Computed values

## MgPt$_2$In, film, in (100) orientation,, approximately 8 Å in thickness, {110}-oriented in the parent tetragonal frame, cadmium in place of the outermost indium
DFT (PBEsol) results
average DOS within approximately ±0.2 eV of the Fermi level: 0.418 states/eV per atom

## Sr2TiAlO6 (Fm-3m), Ba substituting for Sr, 1 in 8
DFT (PBEsol) results
energy of substitution: 0.44 eV

## BaAgSbSe$_3$ (P2$_1$/m, No. 11)
HLE17 results
remark: doubtful
harmonic average of the effective mass of holes over crystal directions: 1.179 m_e

## TaCo$_8$(101) slab (I4/mmm, No. 139), 9.6-Å-thick slab
DFT (PBEsol) results
average DOS within approximately ±0.2 eV of the Fermi level: 1.235 states/eV per atom
degree of spin polarisation around E$_F$: -58.48 %
max. atomic spin moment m$_s$: 1.695 μ_B

## CdSnHg$_2$Se$_4$ (Pmn2$_1$, No. 31)
N12 results
remark: doubtful: it includes the strain energy of another functional's geometry
formation enthalpy: -0.24 eV per atom

## ordered InAs$_{0.4}$Sb$_{0.6}$(110) slab (C2/m, No. 12), 7.8-Å-thick slab
HSE12s results
calculated E$_g$: 0.00 eV
experiment: bulk InAs0.4Sb0.6 (alloy, F-43m): optical gap 0.1 eV (298 K, approximate composition of gap minimum; may be raised by Moss-Burstein shift, optical absorption)

## InGa7Sb8 (Fmm2)
DFT (PBEsol) results
bulk modulus: 50 GPa

## Co2HfSi2 (I4/mmm), Cu substituting for Co, 1 in 10
HSE06 hybrid DFT results
average DOS within approximately ±0.4 eV of the Fermi level: 0.325 states/eV per atom